Simulation summary

Compound; Symmetry; Method; Result
K2AgP; Cmcm; HSE; "computed least direct gap 1.94 eV; computed band gap with spin-orbit coupling 1.81 eV; density 3.14 g/cm³; energy above competing phases -40 meV/atom"
Ag2ZnSnTe4; I-4; HSE; computed least direct gap 0.88 eV